Computed values

PET-OMat-S (machine-learned potential) run on orthorhombic HAuO2 (Pnnm), pressurized to 10 GPa finished: enthalpy with the Pmn21 phase taken as zero = 7.130 meV atom⁻¹